DFT results

Q: What does r2SCAN+rVV10 give for an O vacancy with added 2 H near the interface of amorphous Al2O3 on SnO(001) (within SnO, 2.7 Å from interface no. 1) (remark: one site in one model; one charge is only metastable; the passivant doesn't stay bonded at the defect; includes a wider rearrangement of the stack; the same calculation in HSE06 missed its lab check)?
A: The thermodynamic charge-state transition energy (+4/+3) from the valence band top of SnO is 0.89 eV, the thermodynamic charge-state transition energy (+3/+2) from the valence band top of SnO is -0.57 eV, the thermodynamic charge-state transition energy (+2/+1) from the valence band top of SnO is 0.57 eV and the thermodynamic charge-state transition energy (+1/0) from the valence band top of SnO is 0.56 eV.

Q: What does GGA-PBEsol give for the band of the antisymmetric deformation of CH3 bonded to N (the higher in wavenumber of 2 such; 2 modes per cell) at the reacting site after the step SiMe3(NMe2) → SiMe3* + NMe2* on bare Cu(111) (0.9 nm² cell) (remark: such values missed their lab check in r2SCAN+rVV10; the product may have lower forms)?
A: The ω_harm (intensity-weighted mean) is 1418 cm⁻¹.

Task: estimate the HSE06 on r2SCAN geometries result for an O atom (bonded to 2 Ga and 1 Zn at 1.85 to 1.96 Å) in non-crystalline In–Ga–Zn oxide with [In]:[Ga]:[Zn] = 1:2:1 (pristine structure from quench run 8) (remark: such values missed their lab check; a learned potential made the glass).
Answer: C_Q(¹⁷O) 5.73 MHz

Q: What does r2SCAN on r2SCAN+rVV10 geometries give for Sb-doped 2H-MoS₂ (P63/mmc, 6.25% of S sites substituted, 2.3×10²¹ cm⁻³) (bulk layered host at its undoped r2SCAN+rVV10 lattice constants, regularly spaced neutral dopants, without spin-orbit effects) (remark: not checked against measurements; its carriers are neither clearly free nor bound)?
A: The Sb contribution to the conduction band minimum is 3.4 % and the minority-spin CBM minus majority-spin CBM is 0.027 eV.

Task: estimate the r2SCAN + T-matrix and Boltzmann transport result for the oxygen monovacancy (V_O) in indium gallium zinc oxide (space group R3m, rhombohedral) (RTA at 300 K, ordered model, O site with 1 Ga and 3 In neighbors, q = +2, defect density 1e20 cm⁻³, without phonon-carrier scattering) (remark: this method missed its lab check on dopants that give free carriers; the defect's scattering is probably a little low; the real, disordered material conducts heat much less well; a lower structure may have been missed; this charge state may not be the stable one).
Answer: phonon MFP at 50% thermal conductivity accumulation 210 nm

Task: estimate the GGA-PBEsol result for the band of the rock of CH3 bonded to O (6 modes per cell) at the reacting site after the step O-H* + Si(nPr)(OMe)3 → O-Si(OMe)3* + C3H8 on α-cristobalite SiO₂(101) surface with 4.9 single silanol groups per nm² (1.6 nm² supercell) (remark: not checked against measurements; the product may have lower forms; rough, from few k-points).
Answer: I_IR per cell (in-plane, x + y) 260 km/mol

Task: estimate the HSE06 on r2SCAN geometries result for an O atom (bonded to 2 In and 2 Ga; 3.88 Å from the defect) at an O vacancy (charge 0; the missing O was bonded to 3 In; nearest metals In at 1.6 Å, In at 1.9 Å, In at 2.3 Å, In at 3.3 Å and In at 3.5 Å) in a-InGaO (In:Ga = 2:1) (remark: such values missed their lab check; a learned potential made the glass).
Answer: C_Q(¹⁷O) -1.21 MHz

Task: estimate the HSE06 ΔSCF on r2SCAN+rVV10 geometries result for a C atom (bonded to H, N and 2 C; one of 2 alike) of intact adsorbed SiH3(NiPr2) on bare, unpassivated (101̄0) GaN (surface coverage 1.01 nm⁻²) (remark: not checked against measurements; at best metastable, as a reacted form is lower).
Answer: core-level C 1s binding-energy shift (relative to C bonded to H, N and 2 C in gaseous SiH3(NiPr2)) -0.03 eV

Q: What does rev-vdW-DF2 give for the cyclo[CH(CH₃)CH₂N(CH₃)₂SiHO] surface species on nickel (111)?
A: The Bader charge on the adsorbate (net) is 0.56 e, the ΔWF on adsorption, 0.85 nm² per adsorbate is -2.34 eV and the maximum harmonic vibrational wavenumber of the adsorbate is 3040 cm⁻¹.

Q: What does PBE0-D3(BJ)/SMD//B3LYP-D4 give for the aqueous cleavage of the Si-O bond of Si(OSi(OH)3)F2-OSi(OH)3 (a cluster model of SiO2) by acid hydrolysis with H3O⁺ (plus 3 explicit H2O, etchant conc. 1 M, proceeding associatively) (remark: this method missed its lab check; probably too high, as the hydronium must stay beside the bond)?
A: The Int3 adduct free energy vs. free reactants (25 °C) is 70.4 kJ mol⁻¹, the Gibbs free energy change at 25 °C on going from the separated reactants to transition state 4 (breaking of the Si-O bond) is 73.7 kJ mol⁻¹ and the ΔG_PC relative to isolated reactants (T = 25 °C) is 42.0 kJ mol⁻¹.

Q: What does PBE0-D3(BJ)//ωB97X-D3(BJ) give for the gas-phase ligand exchange TiCpCl3 + SiH3N(CH3)2 → Ti(N(CH3)2)CpCl2 + SiH3Cl (remark: not checked against measurements)?
A: The activation enthalpy at 298 K relative to the separated reactants on the singlet surface is 54.4 kJ mol⁻¹.

Task: estimate the r²SCAN result for a He interstitial defect (Heᵢ) in tantalum mononitride (space group P6̄2m, hexagonal) (alternative low-energy configuration, He coordinated to 1 Ta and 3 N, 1.57 Å from the closest Ta site of the defect-free lattice) (remark: rough, from a coarse k-mesh).
Answer: relaxation volume 4.7 Å³

Q: What does r²SCAN give for an O atom (bonded to 3 Ga; to 1 In and 2 Ga without the defect; 3.50 Å from the defect) at an O vacancy holding two H (charge +2; as one H on metal and a hydroxyl; the missing O was bonded to 2 In and 1 Ga; nearest metals Ga at 1.9 Å, In at 2.3 Å, In at 2.4 Å, In at 3.4 Å and Ga at 3.5 Å) in a-InGaO (In:Ga = 1:2) (remark: not checked against measurements; a learned potential made the glass; includes a lasting rearrangement of the glass; without the cell's charged background, about 0.2 eV higher per unit of positive charge; with the core hole its sign may differ)?
A: The ΔE_B(O 1s, initial state) with respect to the pristine-film O average is 0.37 eV and the change in the atom's initial-state O 1s binding energy on introducing the defect is 0.39 eV.

Task: estimate the HSE result for the H-Al pair (Hᵢ–Al_Zr) in HZO (space group Pc, monoclinic) (polar orthorhombic phase, Hf and Zr in alternate (001) planes, charge -1, spin 1/2, about C1 symmetry, nucleus: Zr with 7 O at 2.09 to 2.48 Å, with the most spin) (remark: hardly checked against measurements for such a metal; this charge is never the stable one; much of the isotropic part may be the PAW potential's error; the isotropic part is numerically unsure by about 3 MHz; the orbital term is left out, and may be large; the isotropic part lacks core polarization).
Answer: A(⁹¹Zr) principal value (smallest in magnitude) 46.1 MHz, ⁹¹Zr hyperfine interaction tensor eigenvalue of second-largest magnitude 75.9 MHz and zirconium-91 principal hyperfine coupling (largest in magnitude) 95.6 MHz

Q: What does r2SCAN+rVV10 give for CF₄ adsorbate on a hydroxylated monoclinic HfO₂(001) surface with a bridging OH coverage of 7.6 per nm² (coverage 0.95 × 10¹⁴ cm⁻², molecular state)?
A: The E_def(surface) is 0.00 eV, the E_def(adsorbate) is 0.01 eV, the E_int between the deformed adsorbate and surface is -0.33 eV, the change in nonlocal dispersion energy on adsorption is -0.20 eV, the zero-point energy change upon adsorption (ΔZPE) is 0.01 eV and the maximum harmonic frequency of the adsorbate is 1263 cm⁻¹.

Q: What does r²SCAN give for the Si-Na pair (Si_Zn–Na_Zn) in wurtzite zinc(II) oxide (space group P6₃mc, hexagonal) (charge +1, C1 symmetry, local vibrational mode: the 3rd highest of 4) (remark: its lab check passed, but had no case like this)?
A: The harmonic frequency ω is 816 cm⁻¹ and the harmonic wavenumber for ²⁸Si → ³⁰Si isotopic substitution at the Si atom of the defect is 804 cm⁻¹.